Simulation summary

[r2SCAN] Mg at the Σ3 (110) twist grain boundary in bcc Mo, substituting for Mo, 2.37 solute atoms per nm² (remark: the solute's site lies off the boundary plane): shortest Mg-Mo distance = 2.72 Å, Bader charge of the Mg solute = 1.55 e, expansion normal to the boundary, relative to the clean one = 0.01 Å